Simulation summary

We ran r2SCAN+U on Co4B6O13 [I-43m] (at 300 K) and found that its phonon thermal conductivity is 38 W m⁻¹ K⁻¹, its lattice thermal conductivity κ_L for 100 nm grains is 12 W m⁻¹ K⁻¹, its lattice thermal diffusivity (D_lat) is 15 mm²/s and its specific-heat-weighted anharmonic phonon linewidth in percent of frequency is 0.71.
We ran r2SCAN on Na2SrP4O12 [P4/nbm] (at 300 K) and found that its phonon thermal conductivity is 1.9 W m⁻¹ K⁻¹, its κ_L (isotopically pure) is 1.9 W m⁻¹ K⁻¹, its lattice thermal conductivity κ_L for 100 nm grains is 1.6 W m⁻¹ K⁻¹ and its specific-heat-weighted anharmonic phonon linewidth in percent of frequency is 3.8.
When vanadium(IV) sulfate [C2/m] (at 300 K) is calculated with r2SCAN+U+rVV10, the lattice thermal conductivity along the a axis is 1.5 W m⁻¹ K⁻¹, the lattice thermal conductivity along the b axis is 0.82 W m⁻¹ K⁻¹ and the c-axis lattice thermal conductivity is 8.9 W m⁻¹ K⁻¹.
When KV(SO4)2 [C2/m] (at 300 K) is calculated with r2SCAN+U, the lattice thermal conductivity along the a axis is 2.0 W m⁻¹ K⁻¹, the lattice thermal conductivity along the b axis is 3.2 W m⁻¹ K⁻¹ and the c-axis lattice thermal conductivity is 0.84 W m⁻¹ K⁻¹.
We ran r2SCAN on β-Li2SO4 [P21/c] (at 300 K) and found that its lattice thermal conductivity along the a axis is 4.6 W m⁻¹ K⁻¹, its lattice thermal conductivity along the b axis is 6.5 W m⁻¹ K⁻¹ and its c-axis lattice thermal conductivity is 4.8 W m⁻¹ K⁻¹.
When KZn2(BO3)Br2 [R32] (at 300 K) is calculated with r2SCAN, the phonon thermal conductivity is 1.4 W m⁻¹ K⁻¹, the κ_L (isotopically pure) is 1.4 W m⁻¹ K⁻¹, the lattice thermal conductivity κ_L for 100 nm grains is 1.2 W m⁻¹ K⁻¹, the lattice thermal diffusivity (D_lat) is 0.96 mm²/s and the specific-heat-weighted anharmonic phonon linewidth in percent of frequency is 3.3.
We ran r2SCAN on BaZn(CN2)2 [Pbca] (at 300 K) and found that its lattice thermal conductivity along the a axis is 1.7 W m⁻¹ K⁻¹, its lattice thermal conductivity along the b axis is 2.0 W m⁻¹ K⁻¹ and its c-axis lattice thermal conductivity is 2.0 W m⁻¹ K⁻¹.
We ran r2SCAN on ordered Ba1.5Sr0.5ZnWO6 [R3m] (at 300 K) and found that its lattice thermal conductivity along the a axis is 1.9 W m⁻¹ K⁻¹, its lattice thermal conductivity along the b axis is 1.9 W m⁻¹ K⁻¹ and its c-axis lattice thermal conductivity is 1.9 W m⁻¹ K⁻¹.
When ScNb3(PO4)6 [R3] (at 300 K) is calculated with r2SCAN, the phonon thermal conductivity is 1.9 W m⁻¹ K⁻¹, the κ_L (isotopically pure) is 1.9 W m⁻¹ K⁻¹, the lattice thermal conductivity κ_L for 100 nm grains is 1.7 W m⁻¹ K⁻¹, the lattice thermal diffusivity (D_lat) is 1.0 mm²/s and the specific-heat-weighted anharmonic phonon linewidth in percent of frequency is 2.5.
When KZnB3O6 [P-1] (at 300 K) is calculated with r2SCAN, the phonon thermal conductivity is 2.7 W m⁻¹ K⁻¹, the κ_L (isotopically pure) is 2.8 W m⁻¹ K⁻¹, the lattice thermal conductivity κ_L for 100 nm grains is 2.1 W m⁻¹ K⁻¹, the lattice thermal diffusivity (D_lat) is 1.4 mm²/s and the specific-heat-weighted anharmonic phonon linewidth in percent of frequency is 2.4.
We ran r2SCAN+U on CaCoSi4O10 [Ccce] (at 300 K) and found that its lattice thermal conductivity along the a axis is 2.2 W m⁻¹ K⁻¹, its lattice thermal conductivity along the b axis is 2.2 W m⁻¹ K⁻¹ and its c-axis lattice thermal conductivity is 1.0 W m⁻¹ K⁻¹.
When strontium monofluorophosphate [P2_1/c] (at 600 K) is calculated with r2SCAN, the phonon thermal conductivity is 1.3 W m⁻¹ K⁻¹, the κ_L (isotopically pure) is 1.3 W m⁻¹ K⁻¹, the lattice thermal diffusivity (D_lat) is 0.49 mm²/s and the specific-heat-weighted anharmonic phonon linewidth in percent of frequency is 4.3.
We ran r2SCAN on TlCu2O2 [Imma] (at 300 K) and found that its phonon thermal conductivity is 3.1 W m⁻¹ K⁻¹, its κ_L (isotopically pure) is 3.2 W m⁻¹ K⁻¹, its lattice thermal conductivity κ_L for 100 nm grains is 2.5 W m⁻¹ K⁻¹, its lattice thermal diffusivity (D_lat) is 1.3 mm²/s, its isochoric heat capacity per unit volume is 2.34 MJ/(m³ K) and its specific-heat-weighted anharmonic phonon linewidth in percent of frequency is 2.1.
We ran r2SCAN on potassium zirconium phosphate [R-3c] (at 300 K) and found that its phonon thermal conductivity is 1.5 W m⁻¹ K⁻¹, its κ_L (isotopically pure) is 1.5 W m⁻¹ K⁻¹, its lattice thermal conductivity κ_L for 100 nm grains is 1.4 W m⁻¹ K⁻¹, its lattice thermal diffusivity (D_lat) is 0.79 mm²/s and its specific-heat-weighted anharmonic phonon linewidth in percent of frequency is 4.4.
When KGaP4O12 [C2/m] (at 300 K) is calculated with r2SCAN, the phonon thermal conductivity is 1.6 W m⁻¹ K⁻¹, the κ_L (isotopically pure) is 1.6 W m⁻¹ K⁻¹, the lattice thermal conductivity κ_L for 100 nm grains is 1.5 W m⁻¹ K⁻¹, the lattice thermal diffusivity (D_lat) is 0.91 mm²/s and the specific-heat-weighted anharmonic phonon linewidth in percent of frequency is 2.5.
When manganese(II) hexacyanoruthenate(II) [P-31m] (at 300 K) is calculated with r2SCAN, the lattice thermal conductivity along the a axis is 3.6 W m⁻¹ K⁻¹, the lattice thermal conductivity along the b axis is 3.6 W m⁻¹ K⁻¹ and the c-axis lattice thermal conductivity is 4.4 W m⁻¹ K⁻¹.
We ran r2SCAN on RbAu(SO4)2 [P-1] (at 300 K) and found that its lattice thermal conductivity along the a axis is 2.5 W m⁻¹ K⁻¹.
We ran r2SCAN on KBS2O8 [P4/ncc] (at 600 K) and found that its c-axis lattice thermal conductivity is 2.6 W m⁻¹ K⁻¹.
When Sr2(CN2)F2 [P-3m1] (at 300 K) is calculated with r2SCAN, the lattice thermal conductivity along the a axis is 8.7 W m⁻¹ K⁻¹, the lattice thermal conductivity along the b axis is 8.7 W m⁻¹ K⁻¹ and the c-axis lattice thermal conductivity is 3.9 W m⁻¹ K⁻¹.
We ran r2SCAN on dolomite-type SrMg(CO3)2 (at 300 K) and found that its phonon thermal conductivity is 2.8 W m⁻¹ K⁻¹, its κ_L (isotopically pure) is 2.8 W m⁻¹ K⁻¹, its lattice thermal conductivity κ_L for 100 nm grains is 2.4 W m⁻¹ K⁻¹, its lattice thermal diffusivity (D_lat) is 1.2 mm²/s and its specific-heat-weighted anharmonic phonon linewidth in percent of frequency is 4.0.
We ran r2SCAN on Rh2(SO4)3 [R-3] (at 600 K) and found that its lattice thermal conductivity along the a axis is 1.6 W m⁻¹ K⁻¹, its lattice thermal conductivity along the b axis is 1.6 W m⁻¹ K⁻¹ and its c-axis lattice thermal conductivity is 1.6 W m⁻¹ K⁻¹.
When γ-barium metaphosphate (at 300 K) is calculated with r2SCAN, the lattice thermal conductivity along the a axis is 1.1 W m⁻¹ K⁻¹, the lattice thermal conductivity along the b axis is 1.8 W m⁻¹ K⁻¹ and the c-axis lattice thermal conductivity is 1.2 W m⁻¹ K⁻¹.
When SrHf4(PO4)6 [R-3] (at 300 K) is calculated with r2SCAN, the phonon thermal conductivity is 1.3 W m⁻¹ K⁻¹, the κ_L (isotopically pure) is 1.3 W m⁻¹ K⁻¹, the lattice thermal conductivity κ_L for 100 nm grains is 1.1 W m⁻¹ K⁻¹, the lattice thermal diffusivity (D_lat) is 0.67 mm²/s and the specific-heat-weighted anharmonic phonon linewidth in percent of frequency is 3.1.
We ran r2SCAN on Na2C2O4 [P21/c] (at 300 K) and found that its phonon thermal conductivity is 2.2 W m⁻¹ K⁻¹, its κ_L (isotopically pure) is 2.2 W m⁻¹ K⁻¹, its lattice thermal conductivity κ_L for 100 nm grains is 1.9 W m⁻¹ K⁻¹, its lattice thermal diffusivity (D_lat) is 0.93 mm²/s and its specific-heat-weighted anharmonic phonon linewidth in percent of frequency is 3.9.